Task: estimate the HSE06 on r2SCAN geometries result for an O atom (bonded to 1 In, 1 Ga and 1 Zn at 1.77 to 2.09 Å) in amorphous InGaZnO4 of low density (5.24 g/cm³) (defect-free, quenched sample 2) (remark: such values missed their lab check; a learned potential made the glass).
Answer: quadrupole coupling C_Q of ¹⁷O 4.55 MHz

Task: estimate the HSE06 on r2SCAN geometries result for an O atom (bonded to 2 In and 2 Ga; 3.70 Å from the defect) at an O vacancy holding one H (charge +1; as H on metal; the missing O was bonded to 3 In and 1 Zn; nearest metals In at 2.1 Å, In at 2.3 Å, Zn at 2.3 Å, In at 2.4 Å and Zn at 3.2 Å) in a-InGaZnO (In:Ga:Zn = 4:2:3) (remark: such values missed their lab check; a learned potential made the glass).
Answer: quadrupole coupling C_Q of ¹⁷O 3.39 MHz

Task: estimate the DFT-r2SCAN result for an O atom (bonded to 2 In and 2 Zn; 2.96 Å from the defect) at an O vacancy holding one H (charge +1; as H on metal; the missing O was bonded to 2 In and 2 Zn; nearest metals Zn at 1.8 Å, In at 2.1 Å, In at 2.3 Å, Zn at 2.5 Å and In at 3.1 Å) in amorphous In-Ga-Zn oxide (In:Ga:Zn = 1:1:2) (remark: such values missed their lab check; a learned potential made the glass).
Answer: quadrupole coupling C_Q of ¹⁷O -3.94 MHz and field-gradient asymmetry η 0.17

Task: estimate the DFT-r2SCAN result for an O atom (bonded to 3 In and 1 Zn; 3.19 Å from the defect) at interstitial H (charge +1; as a hydroxyl; nearest metals In at 2.4 Å, In at 2.8 Å, Zn at 2.8 Å, In at 2.8 Å and In at 2.9 Å) in amorphous In-Ga-Zn oxide (In:Ga:Zn = 3:1:1) (remark: such values missed their lab check; a learned potential made the glass).
Answer: quadrupole coupling C_Q of ¹⁷O -2.10 MHz and field-gradient asymmetry η 0.20